silicon diselenide (SiSe₂) (P2₁/c, No. 14), Pb at the Si position (Pb_Si) (site 2 of 2), 1 in 8; hybrid DFT (HSE06) (remark: doubtful: it includes the strain energy of another functional's geometry); substitution energy 1.45 eV
Nb₅BSi₃ (P6₃/mcm, No. 193), Al at the B position (Al_B), 1 in 4; DFT (r2SCAN); substitution energy 2.35 eV
AgGa2Se4 (P-42m), Cu substituting for Ag, 1 in 4; hybrid DFT (HSE06) (remark: doubtful: it includes the strain energy of another functional's geometry); substitution energy -0.19 eV
TiCrIr6 (P-6m2), Au substituting for Ir (site 2 of 2), 1 in 18; DFT (PBEsol); substitution energy 1.19 eV
Cd3HgS4 (P-4m2), I substituting for S (next to 4 Cd), 1 in 16; r2SCAN+D3(BJ); substitution energy 1.15 eV
MgCrFe2B4 (Pmmm), C substituting for B (3-fold site), 1 in 16; MACE-MPA-0 (machine-learned potential); substitution energy 1.47 eV
MgCd2S2Te (P3m1), As substituting for S (next to 1 Cd and 3 Mg), 1 in 18; PET-OMAD-S (machine-learned potential); substitution energy 2.12 eV
Ir₃MnLa₂Si₄ (C222, No. 21), Al at the Si position (Al_Si) (site 3 of 3), 1 in 12; DFT (PBEsol); substitution energy 0.99 eV
In₄PAs₂Sb (I4̄, No. 82), Si at the As position (Si_As) (site 2 of 2), 1 in 8; r2SCAN+SOC (remark: doubtful: it includes the strain energy of another functional's geometry); substitution energy 1.65 eV
Y6In2CO (Fm-3m), S substituting for O, 1 in 4; DFT (PBEsol); substitution energy 3.05 eV
WAlLaO₆ (P312, No. 149), Ti at the La position (Ti_La), 1 in 6; DFT (PBEsol); substitution energy 4.15 eV
LiBr (P42/mnm), Te substituting for Br, 1 in 16; PBEsol+D3(BJ) (remark: doubtful: it includes the strain energy of another functional's geometry); substitution energy 3.80 eV
WIr2In (P4/mmm), Al substituting for In, 1 in 8; PET-OMat-S (machine-learned potential); substitution energy -1.08 eV
chalcopyrite magnesium silicon phosphide, Ru at the Mg position (Ru_Mg), 1 in 10; r2SCAN+rVV10 (remark: doubtful: it includes the strain energy of another functional's geometry); substitution energy 2.40 eV
ZnAuLaAs₂ (P3m1, No. 156), In at the Zn position (In_Zn), 1 in 9; BEEF-vdW (remark: doubtful: it includes the strain energy of another functional's geometry); substitution energy 0.56 eV
NiSrSi₃ (I4mm, No. 107), Al at the Si position (Al_Si) (5-fold site), 1 in 27; hybrid DFT (HSE06) (remark: doubtful: it includes the strain energy of another functional's geometry); substitution energy 0.20 eV
Cr₄ZrHf (F4̄3m, No. 216), Ti at the Hf position (Ti_Hf), 1 in 4; BLYP; substitution energy 0.05 eV
W₃NbS₆Se₂ (Imm2, No. 44), Bi at the Se position (Bi_Se), 1 in 4; HSE06+D3(BJ) (remark: doubtful: the cell isn't fully relaxed); substitution energy 2.34 eV
Mn₄CrW (F4̄3m, No. 216), Ni at the Cr position (Ni_Cr), 1 in 4; SOGGA11; substitution energy 0.00 eV
chalcopyrite silver indium sulfide (I4̄2d, No. 122), Ge at the In position (Ge_In), 1 in 8; hybrid DFT (HSE06) (remark: doubtful: it includes the strain energy of another functional's geometry); substitution energy 1.99 eV
RhLaP (I4₁md, No. 109), Y at the La position (Y_La), 1 in 10; DFT (r2SCAN); substitution energy 0.09 eV
CaSc2O4 (I41/amd), S substituting for O, 1 in 16; MACE-MPA-0+D3(BJ) (machine-learned potential); substitution energy 3.38 eV
Pb₈SSe₃Te₄ (R3̄m, No. 166), Sb at the Se position (Sb_Se), 1 in 6; DFT (r2SCAN) (remark: doubtful); substitution energy 1.89 eV
zirconium triselenide (ZrSe₃) (P2₁/m, No. 11), Si at the Se position (Si_Se) (site 2 of 3), 1 in 24; PET-OMat-S (machine-learned potential) (remark: doubtful: it includes the strain energy of another functional's geometry); substitution energy 1.67 eV
In₅AgS₄Se₄ (P4̄2m, No. 111), Al at the In position (Al_In) (next to 2 S and 2 Se), 1 in 10; MS1 (remark: doubtful: it includes the strain energy of another functional's geometry); substitution energy -1.15 eV
tetragonal InTe (I4/mcm), P substituting for Te, 1 in 16; DFT (r2SCAN); substitution energy 1.25 eV
Hf₃SSe₃Te₂ (P3m1, No. 156), Cl at the S position (Cl_S), 1 in 4; PET-OMat-S (machine-learned potential) (remark: doubtful: it includes the strain energy of another functional's geometry); substitution energy -0.06 eV
beta-NaFeO2-type magnesium silicon nitride, Sb at the Mg position (Sb_Mg), 1 in 8; DFT (r2SCAN); substitution energy 6.87 eV
cesium iodate (CsIO₃) (Pmn2₁, No. 31), S at the O position (S_O) (5-fold site), 1 in 18; r2SCAN+rVV10 (remark: doubtful: it includes the strain energy of another functional's geometry); substitution energy 2.25 eV
SnCrS₂ (P1̄, No. 2), N at the S position (N_S), 1 in 16; DFT (LDA) (remark: doubtful: it includes the strain energy of another functional's geometry); substitution energy 0.21 eV
damiaoite (In₂Pt), Hf at the In position (Hf_In), 1 in 16; DFT (r2SCAN) (remark: doubtful); substitution energy -0.55 eV
pentatantalum trisilicide (Ta₅Si₃) (Fmmm, No. 69), Pb at the Ta position (Pb_Ta) (11-fold site), 1 in 20; WC (remark: doubtful: it includes the strain energy of another functional's geometry); substitution energy 4.48 eV